| compound | space group | method | formation energy from the elements [eV atom⁻¹] |
|---|---|---|---|
| In6Te | R-3m | DFT-r2SCAN | 0.0 |